Computed values

formula  space group  case  functional  average displacement of first-nearest-neighbor atoms away from the defect site [Å]  maximum displacement of a host atom from its unrelaxed position [Å]
MgZn2O3  R3  neutral O vacancy (site 1 of 4), 24-atom cell  PBEsol  -0.211  0.278